* H-transfer step from adsorbed CH₂NH₂ to the Ni(111) surface, CH₂NH₂* → CH₂NH* + H*: rev-vdW-DF2 d(N–H) at the transition state for the bond being cleaved 1.48 Å, TS imaginary mode frequency with a frozen slab (absolute value) 1234 cm-1, total net Bader charge of the adsorbed species in the TS geometry -0.25 e, ΔZPE‡ (forward) -0.29 eV
* baddeleyite-type HfO₂, Na-for-Hf substitution, charge -2, spin 1/2, about C1 symmetry, nucleus: Hf with 7 O at 2.03 to 2.31 Å, 2.04 Å from the atom with the most spin: r2SCAN on HSE06 geometries (remark: this charge is never the stable one) atomic spin population (Voronoi partitioning) -0.014 electrons
* (2×2)-O/Ru(0001) (0.25 ML, hcp hollow), Co atom (bonded to 7 C, and to 2 Ru of the surface) of intact adsorbed CoCp(CO)2, coverage 0.99 per nm²: PBEsol ΔSCF on r2SCAN+rVV10 geometries (remark: not checked against measurements; less sure for a transition metal in a compound) core-level Co 2p3/2 binding-energy shift (relative to Co bonded to 7 C in gaseous CoCp(CO)2, after adding the adsorbate-free surface's work function) -1.92 eV
* amorphous In-Ga-Zn oxide (In:Ga:Zn = 4:2:3), Ga atom (bonded to 4 O at 1.81 to 1.86 Å), defect-free, quenched sample 2: r2SCAN (remark: such values missed their lab check; a learned potential made the glass) C_Q(⁷¹Ga) -14.1 MHz, asymmetry η_Q of the quadrupole coupling tensor 0.76
* [SnF₂(OH)₂]2− in water, seesaw, singlet: ωB97M-V/SMD//B3LYP-D4 with no outer waters Sn charge in Knizia's intrinsic atomic orbital scheme 0.98 e, mean IAO partial charge on the F ligands -0.81 e, mean partial charge per coordinated hydroxide in the intrinsic atomic orbital basis -0.69 e, charge of the most positive hydrogen atom in the intrinsic atomic orbital basis 0.357 e
* gas-phase dissociation SnH2(NMe2)⁻ → SnH(NMe2)⁻ + H: ωB97M-V//ωB97X-D3(BJ) (remark: not checked against measurements) E_diss at 0 K 2.78 eV
* gas-phase dissociative electron attachment e⁻ + SiCl3(NEt2) → SiCl2(NEt2) + Cl⁻: B2GP-PLYP-D3(BJ)//ωB97X-D3(BJ) (remark: not checked against measurements) 0 K thermochemical threshold energy 1.17 eV
* C1 Si1 [F-43m], hafnium replacing silicon at the intrinsic stacking fault on the (111) plane, charge 0: r2SCAN (VASP) hafnium Bader net charge at the nearest site to the fault plane 2.0 e, minimum Hf–C separation for the site nearest the fault plane 2.095 Å, Hf off-site displacement (site nearest the fault plane) 0.07 Å, net atomic charge of Hf from Bader analysis, far from the fault 2.0 e, shortest nearest-neighbour distance d(Hf–C) at a site remote from the fault 2.089 Å, off-center displacement of Hf far from the fault 0.01 Å
* S + W system (two neutral atoms in free space), lowest electronic state found, the interaction energy over the bare nuclei's repulsion: scalar-relativistic r2SCAN (remark: not checked against measurements; lacks spin-orbit coupling, which matters here) screening function φ(1.5 Å) 0.000737, screening function φ(1.6 Å) 0.000262, screening function φ(1.8 Å) -0.000298, screening function φ(2 Å) -0.000526
* CdS (cadmium sulfide) [P6₃mc], Mn solute atom at an Cd lattice site near the I2 SF on (0001), charge 0: r2SCAN magnetic moment of Mn at the site nearest the fault plane 4.50 μB, μ(Mn) far from the fault 4.50 μB
* solid Pt(C8H8F6NO2)2 (C8H8F6NO2 has SMILES COCCN=C(C=C([O-])C(F)(F)F)C(F)(F)F), molecular crystal, space group P-1, 2 formula units per primitive cell, hypothetical packing copied from the Pd analogue, an ordered model of a disordered crystal: rev-vdW-DF2 mass per unit volume 2.282 g/cm3
* the gas-phase dissociative electron attachment e⁻ + AlH(SMe) → AlH + SMe⁻: r2SCAN-D4//ωB97X-D3(BJ) (remark: not checked against measurements) 0 K thermochemical threshold energy 0.96 eV
* Rh₂Si (rhodium silicide) [Pnma], off-center N on the Rh site, the 4c Rh site whose nearest neighbor is Si at 2.39 Å: PBEsol (remark: not checked against measurements) E_f − E_f,min for N sites, Rh-rich limit bounded by zero native defect formation energy 2.52 eV, E_f − E_f,min for N sites, Si-rich limit bounded by zero native defect formation energy 0.03 eV, ΔE_f relative to the most stable N site (midpoint chemical potentials) 0.72 eV
* the reaction SiBr3Cl* → SiBr3* + Cl* on Si-terminated NbSi2(10-12): harmonic transition-state theory on RPBE//rev-vdW-DF2 (remark: the path may rise further; only an estimate, as no saddle converged) log10 k_b (s⁻¹ per site, unit coverages) at 300 °C -0.5, log10 of the reaction probability per incident gas molecule at 300 °C -12.9
* Si [Fd-3m], interstitial titanium atom at a pure-edge Lomer dislocation, Burgers vector 1/2⟨110⟩, line along ⟨110⟩, glide plane (001), core structure: 5/7 ring, one defect per 15.4 Å of line: r2SCAN (remark: this method missed its lab check; the clean core has a lower form, which was corrected for; the crystal between the cell's cores is strongly sheared) binding energy to the dislocation in charge state +1 (positive = attractive) 0.32 eV, binding energy to the dislocation in charge state 0 (positive = attractive) 0.74 eV
* Ge(C₃H₃O₄)(OH)₃(aq) + H₂O = Ge(C₃H₂O₄)(OH)₃(H₂O)⁻ + H⁺, ligand, in any protonation state: malonate: r2SCAN-D4/SMD//B3LYP-D4 with no outer waters and a literature proton hydration energy (remark: the same calculation in ωB97M-V/SMD missed its lab check; the method's mean absolute error on like measurements is 4.0 log units) acid ionization constant (pK_a) at 25 °C 2.1
* gas-phase reaction ZnEt2 → ZnHEt + C2H4: ωB97M(2)//PBE0-D3(BJ) (remark: not checked against measurements) ΔrH(298 K) 104.6 kJ/mol
* a 2-atom W cluster on bare ZrN(100), lowest form found, unreacted with the surface: PBEsol (remark: the same calculation in r2SCAN+rVV10 missed its lab check) average adatom–adatom binding energy per atom of the cluster, isolated-adatom reference (positive = attractive) 1.14 eV, binding energy of one atom to the rest of the adsorbed cluster, relative to an isolated adatom (positive if bound) 2.27 eV, formation energy per metal atom (reference: bulk metal) 3.21 eV, binding energy per atom relative to free atoms (positive = bound) 5.93 eV
* splitting of SiH₂N(CH₃)₂* into N(CH₃)₂* and SiH₂* on the tetragonal WSi₂(112) surface with silicon as the outermost layer: harmonic transition-state theory on optB88-vdW//rev-vdW-DF2 (remark: the same calculation in rev-vdW-DF2 missed its lab check on barriers) log10 k_f(200 °C) in s⁻¹ 8.7, log10 k_f(300 °C) in s⁻¹ 9.4, log10 k_f(400 °C) in s⁻¹ 10.0, log10 k_b (s⁻¹ per site, unit coverages) at 300 °C 8.1
* gaseous SbH2Et, name: ethyldihydridoantimony: ωB97X-D3(BJ) stockholder (Hirshfeld) charge on Sb 0.20 e, Hirshfeld net atomic charge of each hydrogen atom bonded only to the central antimony atom -0.06 e, ethyl ligand charge (Hirshfeld) -0.08 e
* reaction AlH(N(CH3)2)2* → Al(N(CH3)2)2* + H* on Al/Rh-terminated RhAl(110): rev-vdW-DF2 d(Al–H) at the transition state for the bond being cleaved 2.58 Å, TS imaginary mode frequency with a frozen slab (absolute value) 354 cm-1, total net Bader charge of the adsorbed species in the TS geometry 0.23 e, ΔZPE‡ (forward) -0.09 eV
* m-phase HfO₂ (P21/c) with a titanium content of 6.25% of all cations, clamped to the polar phase's (111) plane at 0% biaxial strain, in its own lowest orientation, one quasi-random Hf30Ti2O64 cell: HSE06 on r2SCAN+rVV10 geometries (remark: not checked against measurements; the monoclinic phase is strongly distorted) calculated E_gap (counting any defect levels) 4.97 eV
* OH-terminated amorphous SiO₂ (4.1 OH nm⁻²), (cyclopentadienyl)tris(dimethylamido)zirconium adsorbed, 1.45 nm² cell, gas at 10 Pa: transition-state theory on ωB97M-V//r2SCAN+rVV10 (remark: not checked against measurements; one patch of a glass that a learned potential made; the slab has a lower form) lg θ_eq for molecular adsorption at 250 °C, with no reactions considered -5.4
* amorphous In-Ga-Zn oxide (In:Ga:Zn = 2:1:1), O atom (bonded to 3 In and 1 Zn; to 2 In and 1 Zn without the defect; 3.75 Å from the defect) at an O vacancy holding one H (charge -1; as H on metal; the missing O was bonded to 1 Ga and 2 Zn; nearest metals Zn at 1.6 Å, Ga at 1.6 Å, Zn at 2.2 Å, Zn at 2.6 Å and In at 3.3 Å): HSE06 on r2SCAN geometries (remark: such values missed their lab check; a learned potential made the glass; the structure isn't a minimum in HSE06; it may ionize in a larger cell; metals trap two of the electrons, and in HSE06 such forms are almost never as stable as charge +1) oxygen-17 quadrupolar coupling C_Q -0.90 MHz